{"compound": "Y₂O₂(O₂)", "space_group": "#164", "method": "r2SCAN meta-GGA", "magnetic moment per atom [μB per atom]": 0.00}
{"compound": "P4/nmm WO3(001) on R-3 SbI3(10-11)", "method": "r²SCAN+rVV10 with HSE06 band edges", "band offset VBM(film) − VBM(substrate) [eV]": -1.94, "band offset CBM(film) − CBM(substrate) [eV]": -2.47}
{"compound": "CsCl(110) on a CuInSe₂(110) substrate", "method": "r²SCAN+rVV10", "work of separation per unit area [J m-2]": 0.340, "shortest interatomic distance across the interface [Å]": 2.69, "interface dipole Δ [eV]": -2.37}
{"compound": "Si(110)/La₂Zr₂O₇(110) heterojunction", "method": "r²SCAN+rVV10 with HSE06 band edges", "band offset VBM(film) − VBM(substrate) [eV]": 3.33, "band offset CBM(film) − CBM(substrate) [eV]": -1.10}
{"compound": "La₂O₂Se(0001)/La₂O₂S(0001) heterojunction, fit 3", "method": "r²SCAN+rVV10 with HSE06 band edges", "band offset VBM(film) − VBM(substrate) [eV]": 0.793, "band offset CBM(film) − CBM(substrate) [eV]": -0.0282}
{"compound": "CrI₃(0001) with a Ti₃Al(0001) overlayer", "method": "r²SCAN+rVV10 with HSE06 band edges", "remark": "this method failed a lab check: a barrier's change between two metals on one substrate", "Φ_Bn [eV]": 0.703, "Φ_Bp [eV]": 0.776}
{"compound": "Fm-3m BaF2(111) on P-3m1 TiS2(0001)", "method": "r²SCAN+rVV10", "work of separation per unit area [J m-2]": 0.266, "shortest interatomic distance across the interface [Å]": 2.81, "interface dipole Δ [eV]": -0.369}
{"compound": "Fm-3m VN(100) on Pm-3m BaZrO3(100)", "method": "r²SCAN+rVV10", "remark": "this method failed a lab check: work of separation", "work of separation per unit area [J m-2]": 2.54}